{"compound": "gamma-TeO₂", "system": "tellurium-site tin", "method": "DD-RSH-CAM", "remark": "further charges may be stable", "acceptor ionization energy (−/0) [eV]": 2.85, "E_CBM - E(−/0) [eV]": 2.32, "E(2−/−) - E_VBM [eV]": 2.93, "E_CBM - E(2−/−) [eV]": 2.24}
{"compound": "Nd₂Zn₅Sn intermetallic", "space_group": "Cmcm, orthorhombic", "system": "(001) slab, Zn-terminated, with Zn and Nd beneath", "method": "DFT (r2SCAN)", "electron work function [eV]": 4.26}
{"compound": "CdSO₄", "space_group": "Cmcm, orthorhombic", "system": "(110) slab, terminated by half a layer of Cd, with O beneath, from the bulk band edges", "method": "hybrid DFT (HSE06)", "E_vac − E_VBM [eV]": 7.96}
{"compound": "h-BN", "space_group": "P63/mmc", "system": "B vacancy", "method": "hybrid DFT (HSE06)", "E(3−/2−) - E_VBM [eV]": 4.19, "E_CBM - E(3−/2−) [eV]": 1.32}